Formula & Case & Functional & Remark & Result \\
\hline
a Ga vacancy with added 3 H near the interface of amorphous SiO2 on amorphous InGaZnO4 (model 2) & 2.4 Å into the amorphous InGaZnO4 from interface 1 & r²SCAN & one site in one model; a metastable level in HSE06; the glass itself may hold the carrier; includes a wider rearrangement of the stack; an unsure charge correction; the same calculation in HSE06 missed its lab check & (+4/+3) charge transition level above the VBM of amorphous InGaZnO$_{4}$ 0.44 eV; (+3/+2) charge transition level above the VBM of amorphous InGaZnO$_{4}$ 0.04 eV \\
O vacancy near the amorphous Al$_{2}$O$_{3}$/amorphous InGaZnO$_{4}$ interface & layer: amorphous Al$_{2}$O$_{3}$, distance from interface 2: 3.1 Å, bonded atoms: 3 Al & r²SCAN & one site in one model; one charge is only metastable; not converged with the cell's size; a lower structure may be missing; the same calculation in HSE06 missed its lab check & (+2/+1) charge transition level above the VBM of amorphous InGaZnO$_{4}$ 3.25 eV; (+2/0) charge transition level above the VBM of amorphous InGaZnO$_{4}$ 2.98 eV \\
an O vacancy with 2 Y in place of 2 Hf beside it near the interface of amorphous HfO2 on amorphous InGaZnO4 & 0.0 Å into the amorphous HfO2 from interface 1 & HISS & one site in one model; one charge is only metastable; a nearby site is lower; a lower state of another sort isn't counted; includes a wider rearrangement of the stack; the same calculation in HSE06 missed its lab check & (0/-1) charge transition level above the VBM of amorphous InGaZnO$_{4}$ 5.49 eV; (0/-2) charge transition level above the VBM of amorphous InGaZnO$_{4}$ 4.32 eV \\